DFT results

α-cristobalite SiO2(101) with a single-silanol density of 4.9 nm⁻², band of the Si-O stretch of OH bonded to Si (2 modes per cell) at the reacting site before the step Mg-O-H* + Hf(NMe2)4 → Mg-O-Hf(NMe2)3* + HNMe2 (earlier: MgCp2 binds at O-H and loses Cp as CpH, then H2O replaces the grafted group's Cp with OH, releasing CpH), 1.6 nm² cell
functional: r2SCAN+rVV10
remark: other bonds also changed, which the equation doesn't show
mean length of the stretching bonds: 1.639 Å
Cartesian force constant between the bond's two atoms (along the bond): 24.7 eV/Å²